Calculated properties

Task: estimate the r2SCAN + Boltzmann transport with a constant relaxation time result for Sc2Ir (No. 227) (r2SCAN-relaxed structure) (remark: this method missed its lab check on Hall coefficients for a constant mean free path).
Answer: 295 K ordinary Hall coeff. (low field, − for electrons, + for holes) -10.3 ×10⁻¹⁰ m³/C

Task: estimate the r2SCAN+SOC + Boltzmann transport with a constant relaxation time result for TlBi2 (No. 191) (r2SCAN-relaxed structure) (remark: the same calculation in r2SCAN missed its lab check on Hall coefficients for a constant mean free path; without dispersion, so weakly bound layers or chains may lie too far apart; the lattice has imaginary phonons at 295 K in one or more functionals; a component's sign depends on the scattering that is assumed).
Answer: ordinary Hall coefficient for B ∥ a and ωcτ ≪ 1 at 295 K (RH < 0 for electrons) -0.028 ×10⁻¹⁰ m³/C, normal Hall coefficient at 295 K in a weak magnetic field parallel to c (negative for n-type conduction) -3.78 ×10⁻¹⁰ m³/C and ordinary ⟨RH⟩ (295 K, B → 0, orientation average) -1.28 ×10⁻¹⁰ m³/C

Task: estimate the LAK + Boltzmann transport with a constant relaxation time result for orthorhombic platinum monogermanide (after r2SCAN structural relaxation, unit cell with b < a < c) (remark: the same calculation in r2SCAN missed its lab check on Hall coefficients for a constant mean free path; the mean Hall coefficient's sign depends on the scattering that is assumed).
Answer: ordinary Hall coefficient for B ∥ a and ωcτ ≪ 1 at 295 K (RH < 0 for electrons) 1.42 ×10⁻¹⁰ m³/C, ordinary RH (B ∥ b, B → 0, 295 K) -3.15 ×10⁻¹⁰ m³/C, normal Hall coefficient at 295 K in a weak magnetic field parallel to c (negative for n-type conduction) 3.11 ×10⁻¹⁰ m³/C and ordinary ⟨RH⟩ (295 K, B → 0, orientation average) 0.458 ×10⁻¹⁰ m³/C

Q: What does r2SCAN + Boltzmann transport with a constant mean free path give for Ba3Al2Ge2 (No. 71) (crystal structure from r²SCAN, cell edges a, b, c in order of increasing length) (remark: this method missed its lab check; a component's sign depends on the scattering that is assumed; so anisotropic that a polycrystal's value can lie far from the mean)?
A: The ordinary Hall coefficient for B ∥ a and ωcτ ≪ 1 at 295 K (RH < 0 for electrons) is 29.1 ×10⁻¹⁰ m³/C, the ordinary RH (B ∥ b, B → 0, 295 K) is -17.0 ×10⁻¹⁰ m³/C, the normal Hall coefficient at 295 K in a weak magnetic field parallel to c (negative for n-type conduction) is -1.20 ×10⁻¹⁰ m³/C and the ordinary ⟨RH⟩ (295 K, B → 0, orientation average) is 3.62 ×10⁻¹⁰ m³/C.

Task: estimate the LAK + Boltzmann transport with a constant relaxation time result for Zr5AgIn3 (No. 193) (r2SCAN-relaxed structure) (remark: the same calculation in r2SCAN missed its lab check on Hall coefficients for a constant mean free path; a component's sign depends on the scattering that is assumed; so anisotropic that a polycrystal's value can lie far from the mean).
Answer: ordinary Hall coefficient for B ∥ a and ωcτ ≪ 1 at 295 K (RH < 0 for electrons) -1.24 ×10⁻¹⁰ m³/C, normal Hall coefficient at 295 K in a weak magnetic field parallel to c (negative for n-type conduction) 11.4 ×10⁻¹⁰ m³/C and ordinary ⟨RH⟩ (295 K, B → 0, orientation average) 2.97 ×10⁻¹⁰ m³/C

Task: estimate the PBEsol + Boltzmann transport with a constant mean free path result for Ni2In3 (No. 164) (r2SCAN-relaxed structure) (remark: the same calculation in r2SCAN missed its lab check).
Answer: ordinary Hall coefficient for B ∥ a and ωcτ ≪ 1 at 295 K (RH < 0 for electrons) 1.64 ×10⁻¹⁰ m³/C, normal Hall coefficient at 295 K in a weak magnetic field parallel to c (negative for n-type conduction) 3.03 ×10⁻¹⁰ m³/C and ordinary ⟨RH⟩ (295 K, B → 0, orientation average) 2.10 ×10⁻¹⁰ m³/C

Q: What does RPBE + Boltzmann transport with electron-phonon scattering give for CsCl-type RhZn (remark: the same calculation in r2SCAN missed its lab check on Hall coefficients for a constant mean free path)?
A: The 295 K ordinary Hall coeff. (low field, − for electrons, + for holes) is 1.65 ×10⁻¹⁰ m³/C and the lattice-scattering-limited Hall mobility at 295 K is 29 cm²/Vs.

Task: estimate the PBEsol + Boltzmann transport with a constant mean free path result for Li3In2 (No. 166) (r2SCAN-relaxed structure) (remark: the same calculation in r2SCAN missed its lab check).
Answer: ordinary Hall coefficient for B ∥ a and ωcτ ≪ 1 at 295 K (RH < 0 for electrons) 2.54 ×10⁻¹⁰ m³/C, normal Hall coefficient at 295 K in a weak magnetic field parallel to c (negative for n-type conduction) 5.39 ×10⁻¹⁰ m³/C and ordinary ⟨RH⟩ (295 K, B → 0, orientation average) 3.49 ×10⁻¹⁰ m³/C

Q: What does HSE06 + Boltzmann transport with a constant mean free path give for ReGa3 (P42/mnm) (r2SCAN structure) (remark: the same calculation in r2SCAN missed its lab check)?
A: The ordinary Hall coefficient for B ∥ a and ωcτ ≪ 1 at 295 K (RH < 0 for electrons) is 4.60 ×10⁻¹⁰ m³/C, the normal Hall coefficient at 295 K in a weak magnetic field parallel to c (negative for n-type conduction) is -24.7 ×10⁻¹⁰ m³/C and the ordinary ⟨RH⟩ (295 K, B → 0, orientation average) is -5.15 ×10⁻¹⁰ m³/C.

Task: estimate the PBEsol + Boltzmann transport with a constant mean free path result for Ir5Sn7 (No. 107) (r2SCAN-relaxed structure) (remark: the same calculation in r2SCAN missed its lab check).
Answer: ordinary Hall coefficient for B ∥ a and ωcτ ≪ 1 at 295 K (RH < 0 for electrons) 11.1 ×10⁻¹⁰ m³/C, normal Hall coefficient at 295 K in a weak magnetic field parallel to c (negative for n-type conduction) 9.52 ×10⁻¹⁰ m³/C and ordinary ⟨RH⟩ (295 K, B → 0, orientation average) 10.6 ×10⁻¹⁰ m³/C

Task: estimate the r2SCAN + Boltzmann transport with a constant mean free path result for Y2Ni2In (No. 65) (r2SCAN cell and atomic positions, with b > a > c) (remark: this method missed its lab check; a component's sign depends on the scattering that is assumed; the bands' parts of the mean Hall coefficient nearly cancel, so unequal scattering could change even its sign; so anisotropic that a polycrystal's value can lie far from the mean).
Answer: ordinary Hall coefficient for B ∥ a and ωcτ ≪ 1 at 295 K (RH < 0 for electrons) -2.80 ×10⁻¹⁰ m³/C, ordinary RH (B ∥ b, B → 0, 295 K) 0.271 ×10⁻¹⁰ m³/C, normal Hall coefficient at 295 K in a weak magnetic field parallel to c (negative for n-type conduction) 0.422 ×10⁻¹⁰ m³/C and ordinary ⟨RH⟩ (295 K, B → 0, orientation average) -0.702 ×10⁻¹⁰ m³/C

Q: What does PBEsol + Boltzmann transport with a constant relaxation time give for Li2AuGa (F-43m) (r2SCAN structure) (remark: the same calculation in r2SCAN missed its lab check on Hall coefficients for a constant mean free path)?
A: The 295 K ordinary Hall coeff. (low field, − for electrons, + for holes) is 1.06 ×10⁻¹⁰ m³/C.

Task: estimate the r2SCAN + Boltzmann transport with a constant mean free path result for SrRu4Sb12 (No. 204) (r2SCAN-relaxed structure) (remark: this method missed its lab check; may not be converged; the bands' parts of the mean Hall coefficient nearly cancel, so unequal scattering could change even its sign).
Answer: 295 K ordinary Hall coeff. (low field, − for electrons, + for holes) 9.55 ×10⁻¹⁰ m³/C

Task: estimate the LAK + Boltzmann transport with a constant relaxation time result for YRh2B2C (No. 139) (r2SCAN-relaxed structure) (remark: the same calculation in r2SCAN missed its lab check on Hall coefficients for a constant mean free path).
Answer: ordinary Hall coefficient for B ∥ a and ωcτ ≪ 1 at 295 K (RH < 0 for electrons) 1.60 ×10⁻¹⁰ m³/C, normal Hall coefficient at 295 K in a weak magnetic field parallel to c (negative for n-type conduction) 1.38 ×10⁻¹⁰ m³/C and ordinary ⟨RH⟩ (295 K, B → 0, orientation average) 1.53 ×10⁻¹⁰ m³/C

Q: What does HSE06 + Boltzmann transport with a constant mean free path give for La2RhIn8 (No. 123) (r2SCAN-relaxed structure) (remark: the same calculation in r2SCAN missed its lab check; so anisotropic that a polycrystal's value can lie far from the mean)?
A: The ordinary Hall coefficient for B ∥ a and ωcτ ≪ 1 at 295 K (RH < 0 for electrons) is -3.99 ×10⁻¹⁰ m³/C, the normal Hall coefficient at 295 K in a weak magnetic field parallel to c (negative for n-type conduction) is -4.13 ×10⁻¹⁰ m³/C and the ordinary ⟨RH⟩ (295 K, B → 0, orientation average) is -4.04 ×10⁻¹⁰ m³/C.

Q: What does LAK + Boltzmann transport with a constant relaxation time give for Ag3O (No. 162) (r2SCAN-relaxed structure) (remark: the same calculation in r2SCAN missed its lab check on Hall coefficients for a constant mean free path; it has a gap, or nearly one, in some functional, so may be no metal; a component's sign depends on the scattering that is assumed)?
A: The ordinary Hall coefficient for B ∥ a and ωcτ ≪ 1 at 295 K (RH < 0 for electrons) is -151 ×10⁻¹⁰ m³/C, the normal Hall coefficient at 295 K in a weak magnetic field parallel to c (negative for n-type conduction) is -88.5 ×10⁻¹⁰ m³/C and the ordinary ⟨RH⟩ (295 K, B → 0, orientation average) is -130 ×10⁻¹⁰ m³/C.

Q: What does LAK + Boltzmann transport with a constant relaxation time give for YAgSn (No. 186) (r2SCAN-relaxed structure) (remark: the same calculation in r2SCAN missed its lab check on Hall coefficients for a constant mean free path; the mean Hall coefficient's sign depends on the scattering that is assumed; so anisotropic that a polycrystal's value can lie far from the mean)?
A: The ordinary Hall coefficient for B ∥ a and ωcτ ≪ 1 at 295 K (RH < 0 for electrons) is 43.2 ×10⁻¹⁰ m³/C, the normal Hall coefficient at 295 K in a weak magnetic field parallel to c (negative for n-type conduction) is 68.1 ×10⁻¹⁰ m³/C and the ordinary ⟨RH⟩ (295 K, B → 0, orientation average) is 51.5 ×10⁻¹⁰ m³/C.

Task: estimate the r2SCAN+SOC + Boltzmann transport with a constant mean free path result for L21 CuAuZn2 (r2SCAN-relaxed structure) (remark: the same calculation in r2SCAN missed its lab check; the lattice has imaginary phonons at 295 K in one or more functionals).
Answer: 295 K ordinary Hall coeff. (low field, − for electrons, + for holes) 0.500 ×10⁻¹⁰ m³/C

Task: estimate the PBEsol + Boltzmann transport with a constant relaxation time result for BaSb3 (No. 12) (r2SCAN-optimized geometry, lattice parameters a > b > c) (remark: the same calculation in r2SCAN missed its lab check on Hall coefficients for a constant mean free path; without dispersion, so weakly bound layers or chains may lie too far apart; the mean Hall coefficient's sign depends on the scattering that is assumed; so anisotropic that a polycrystal's value can lie far from the mean).
Answer: ordinary ⟨RH⟩ (295 K, B → 0, orientation average) 7.38 ×10⁻¹⁰ m³/C

Q: What does r2SCAN+SOC + Boltzmann transport with a constant mean free path give for ZrCuGeAs (No. 129) (r2SCAN-relaxed structure) (remark: the same calculation in r2SCAN missed its lab check; a component's sign depends on the scattering that is assumed; so anisotropic that a polycrystal's value can lie far from the mean)?
A: The ordinary Hall coefficient for B ∥ a and ωcτ ≪ 1 at 295 K (RH < 0 for electrons) is -18.0 ×10⁻¹⁰ m³/C, the normal Hall coefficient at 295 K in a weak magnetic field parallel to c (negative for n-type conduction) is -0.660 ×10⁻¹⁰ m³/C and the ordinary ⟨RH⟩ (295 K, B → 0, orientation average) is -12.2 ×10⁻¹⁰ m³/C.

Q: What does r2SCAN + Boltzmann transport with a constant relaxation time give for Ca5Pb3 (No. 193) (r2SCAN-relaxed structure) (remark: this method missed its lab check on Hall coefficients for a constant mean free path; so anisotropic that a polycrystal's value can lie far from the mean)?
A: The ordinary Hall coefficient for B ∥ a and ωcτ ≪ 1 at 295 K (RH < 0 for electrons) is -5.06 ×10⁻¹⁰ m³/C, the normal Hall coefficient at 295 K in a weak magnetic field parallel to c (negative for n-type conduction) is -25.2 ×10⁻¹⁰ m³/C and the ordinary ⟨RH⟩ (295 K, B → 0, orientation average) is -11.8 ×10⁻¹⁰ m³/C.

Q: What does LAK + Boltzmann transport with a constant mean free path give for LuNiGa (Pnma) (r2SCAN structure, axes b < a < c) (remark: the same calculation in r2SCAN missed its lab check; so anisotropic that a polycrystal's value can lie far from the mean)?
A: The ordinary Hall coefficient for B ∥ a and ωcτ ≪ 1 at 295 K (RH < 0 for electrons) is -2.08 ×10⁻¹⁰ m³/C, the ordinary RH (B ∥ b, B → 0, 295 K) is -4.85 ×10⁻¹⁰ m³/C, the normal Hall coefficient at 295 K in a weak magnetic field parallel to c (negative for n-type conduction) is -1.47 ×10⁻¹⁰ m³/C and the ordinary ⟨RH⟩ (295 K, B → 0, orientation average) is -2.80 ×10⁻¹⁰ m³/C.

Q: What does r2SCAN+SOC + Boltzmann transport with a constant mean free path give for Zr3Cu4Si6 (No. 139) (r2SCAN-relaxed structure) (remark: the same calculation in r2SCAN missed its lab check; so anisotropic that a polycrystal's value can lie far from the mean)?
A: The ordinary Hall coefficient for B ∥ a and ωcτ ≪ 1 at 295 K (RH < 0 for electrons) is 3.99 ×10⁻¹⁰ m³/C, the normal Hall coefficient at 295 K in a weak magnetic field parallel to c (negative for n-type conduction) is 1.63 ×10⁻¹⁰ m³/C and the ordinary ⟨RH⟩ (295 K, B → 0, orientation average) is 3.20 ×10⁻¹⁰ m³/C.

Q: What does PBEsol + Boltzmann transport with a constant mean free path give for Nb4V2Si5 (Ibam) (r2SCAN structure, axes c < a < b) (remark: the same calculation in r2SCAN missed its lab check; a component's sign depends on the scattering that is assumed)?
A: The ordinary Hall coefficient for B ∥ a and ωcτ ≪ 1 at 295 K (RH < 0 for electrons) is -3.27 ×10⁻¹⁰ m³/C, the ordinary RH (B ∥ b, B → 0, 295 K) is -2.05 ×10⁻¹⁰ m³/C, the normal Hall coefficient at 295 K in a weak magnetic field parallel to c (negative for n-type conduction) is -1.56 ×10⁻¹⁰ m³/C and the ordinary ⟨RH⟩ (295 K, B → 0, orientation average) is -2.29 ×10⁻¹⁰ m³/C.

Task: estimate the r2SCAN + Boltzmann transport with a constant mean free path result for Zr2Al (No. 140) (r2SCAN-relaxed structure) (remark: this method missed its lab check; the bands' parts of the mean Hall coefficient nearly cancel, so unequal scattering could change even its sign).
Answer: ordinary Hall coefficient for B ∥ a and ωcτ ≪ 1 at 295 K (RH < 0 for electrons) 0.619 ×10⁻¹⁰ m³/C, normal Hall coefficient at 295 K in a weak magnetic field parallel to c (negative for n-type conduction) 3.09 ×10⁻¹⁰ m³/C and ordinary ⟨RH⟩ (295 K, B → 0, orientation average) 1.44 ×10⁻¹⁰ m³/C

Q: What does r2SCAN+SOC + Boltzmann transport with a constant relaxation time give for TiRuSi (No. 62) (after r2SCAN structural relaxation, unit cell with b < a < c) (remark: the same calculation in r2SCAN missed its lab check on Hall coefficients for a constant mean free path; the mean Hall coefficient's sign depends on the scattering that is assumed)?
A: The ordinary Hall coefficient for B ∥ a and ωcτ ≪ 1 at 295 K (RH < 0 for electrons) is 20.1 ×10⁻¹⁰ m³/C, the ordinary RH (B ∥ b, B → 0, 295 K) is -9.85 ×10⁻¹⁰ m³/C, the normal Hall coefficient at 295 K in a weak magnetic field parallel to c (negative for n-type conduction) is -3.05 ×10⁻¹⁰ m³/C and the ordinary ⟨RH⟩ (295 K, B → 0, orientation average) is 2.40 ×10⁻¹⁰ m³/C.

Q: What does r2SCAN + Boltzmann transport with a constant mean free path give for LuAu4 (No. 87) (r2SCAN-relaxed structure) (remark: this method missed its lab check)?
A: The ordinary Hall coefficient for B ∥ a and ωcτ ≪ 1 at 295 K (RH < 0 for electrons) is 3.60 ×10⁻¹⁰ m³/C, the normal Hall coefficient at 295 K in a weak magnetic field parallel to c (negative for n-type conduction) is -0.343 ×10⁻¹⁰ m³/C and the ordinary ⟨RH⟩ (295 K, B → 0, orientation average) is 2.29 ×10⁻¹⁰ m³/C.

Q: What does HSE06 + Boltzmann transport with a constant mean free path give for Lu5Ni2In4 (Pbam) (r2SCAN structure, axes c < a < b) (remark: the same calculation in r2SCAN missed its lab check; so anisotropic that a polycrystal's value can lie far from the mean)?
A: The ordinary Hall coefficient for B ∥ a and ωcτ ≪ 1 at 295 K (RH < 0 for electrons) is -1.68 ×10⁻¹⁰ m³/C, the ordinary RH (B ∥ b, B → 0, 295 K) is 0.893 ×10⁻¹⁰ m³/C, the normal Hall coefficient at 295 K in a weak magnetic field parallel to c (negative for n-type conduction) is -11.8 ×10⁻¹⁰ m³/C and the ordinary ⟨RH⟩ (295 K, B → 0, orientation average) is -4.21 ×10⁻¹⁰ m³/C.

Q: What does PBEsol + Boltzmann transport with a constant relaxation time give for L12 PdCu3 (r2SCAN-relaxed structure) (remark: the same calculation in r2SCAN missed its lab check on Hall coefficients for a constant mean free path)?
A: The 295 K ordinary Hall coeff. (low field, − for electrons, + for holes) is -0.825 ×10⁻¹⁰ m³/C.

Task: estimate the r2SCAN+SOC + Boltzmann transport with a constant mean free path result for HfAuGa (P-6m2) (r2SCAN structure) (remark: the same calculation in r2SCAN missed its lab check; the mean Hall coefficient's sign depends on the scattering that is assumed).
Answer: ordinary Hall coefficient for B ∥ a and ωcτ ≪ 1 at 295 K (RH < 0 for electrons) -19.0 ×10⁻¹⁰ m³/C, normal Hall coefficient at 295 K in a weak magnetic field parallel to c (negative for n-type conduction) 23.0 ×10⁻¹⁰ m³/C and ordinary ⟨RH⟩ (295 K, B → 0, orientation average) -4.99 ×10⁻¹⁰ m³/C

Q: What does PBEsol + Boltzmann transport with a constant relaxation time give for V3B2 (No. 127) (r2SCAN-relaxed structure) (remark: the same calculation in r2SCAN missed its lab check on Hall coefficients for a constant mean free path)?
A: The ordinary Hall coefficient for B ∥ a and ωcτ ≪ 1 at 295 K (RH < 0 for electrons) is 1.84 ×10⁻¹⁰ m³/C, the normal Hall coefficient at 295 K in a weak magnetic field parallel to c (negative for n-type conduction) is 2.47 ×10⁻¹⁰ m³/C and the ordinary ⟨RH⟩ (295 K, B → 0, orientation average) is 2.05 ×10⁻¹⁰ m³/C.

Q: What does r2SCAN + Boltzmann transport with a constant relaxation time give for C14 Laves phase Li2Ca (No. 194) (r2SCAN-relaxed structure) (remark: this method missed its lab check on Hall coefficients for a constant mean free path; a component's sign depends on the scattering that is assumed)?
A: The ordinary Hall coefficient for B ∥ a and ωcτ ≪ 1 at 295 K (RH < 0 for electrons) is -2.70 ×10⁻¹⁰ m³/C, the normal Hall coefficient at 295 K in a weak magnetic field parallel to c (negative for n-type conduction) is -2.71 ×10⁻¹⁰ m³/C and the ordinary ⟨RH⟩ (295 K, B → 0, orientation average) is -2.70 ×10⁻¹⁰ m³/C.